Computed values

crystal & system & theory & remark & total electron-impact ionization cross section at 10 eV [Å²] & total electron-impact ionization cross section at 12 eV [Å²] & total electron-impact ionization cross section at 15 eV [Å²] & total electron-impact ionization cross section at 20 eV [Å²] & total electron-impact ionization cross section at 30 eV [Å²] & total electron-impact ionization cross section at 50 eV [Å²] \\
\hline
gaseous tmeda & name: tetramethylethylenediamine & binary-encounter-Bethe (BEB) theory on Hartree-Fock orbitals with an ωB97M-V threshold & not checked against measurements & 0.383 & 0.978 & 2.36 & 6.55 & 13.3 & 19.1 \\
gaseous PGMEA & name: 1-methoxy-2-propyl acetate & binary-encounter-Bethe (BEB) theory on Hartree-Fock orbitals with an ωB97M-V threshold & not checked against measurements & 0.00796 & 0.207 & 1.11 & 4.39 & 10.4 & 16.1 \\
gaseous CrS3 & name: chromium trisulfide & binary-encounter-Bethe (BEB) theory on Hartree-Fock orbitals with an ωB97M-V threshold & not checked against measurements; its ionization threshold is unsure; Hartree-Fock's electronic state may differ from DFT's; spin-contaminated & 0.0996 & 0.612 & 2.38 & 5.48 & 9.31 & 12.2 \\
gaseous Me2S & name: dimethyl sulfide & binary-encounter-Bethe (BEB) theory on Hartree-Fock orbitals with an ωB97M-V threshold & not checked against measurements & 0.319 & 0.805 & 1.78 & 3.92 & 6.98 & 9.36 \\
gaseous SnMe3Et & name: ethyltrimethyltin & binary-encounter-Bethe (BEB) theory on Hartree-Fock orbitals with an ωB97M-V threshold & not checked against measurements & 0.151 & 0.900 & 2.46 & 6.94 & 13.1 & 17.8 \\
gaseous GeMe3(vinyl) & name: trimethyl(vinyl)germane & binary-encounter-Bethe (BEB) theory on Hartree-Fock orbitals with an ωB97M-V threshold & not checked against measurements & 0.0666 & 0.631 & 2.15 & 6.08 & 11.7 & 16.2 \\
gaseous InMe2(acac) & name: (acetylacetonato)dimethylindium & binary-encounter-Bethe (BEB) theory on Hartree-Fock orbitals with an ωB97M-V threshold & not checked against measurements & 0.292 & 1.02 & 2.65 & 7.33 & 14.6 & 21.4 \\
gaseous GaPhCl2 & name: dichloro(phenyl)gallium & binary-encounter-Bethe (BEB) theory on Hartree-Fock orbitals with an ωB97M-V threshold & not checked against measurements & 0.0949 & 0.743 & 2.83 & 7.30 & 13.7 & 19.2 \\